DFT results

Crystal, Symmetry, Case, Functional, Result
Cd3Te2S, "Cc, #9", "temperature: 600, bands: hse06, carriers: electrons, doping: 19", "strained cells' levels (r²SCAN, without spin-orbit coupling)", deformation potential Ξ of the conduction band 4.5 eV
RbBe2(BO3)F2, R32, -, BSE on r²SCAN, Be K-edge XLD 7.17 Mb; E_CBM − E_peak for the first Be K-edge XANES peak (BSE) -0.9 eV
La6WO12, "R-3, #148", -, HSE06 hybrid DFT, V/N 15.9 Å^3/atom
Ni2V2O7(010) slab, "P2_1/c, #14", -, r2SCAN meta-GGA, ionization energy 7.52 eV
anti-Ruddlesden–Popper Ca4As2O, "I4/mmm, #139", NM calculation, r2SCAN meta-GGA, density ρ 3.42 g/cm3; E_coh per atom 4.37 eV per atom
Ru5CuAl6, P-3m1, -, r2SCAN meta-GGA, V/N 13.2 Å^3/atom
MgNi3B, Pm-3m, -, r2SCAN meta-GGA, V/N 11.2 Å^3/atom
ScZrN, P-6m2, -, r2SCAN meta-GGA, intermediate-to-maximum principal plasma frequency ratio 1; α_sol (flat surface) 47 %; daylight transmittance at a film thickness of 10 nm 28 %; plasmonic quality factor −ε1/ε2 at 633 nm 0.00; reflectivity at 633 nm 50 %; variation of reflectance R with polarisation at 633 nm 7 points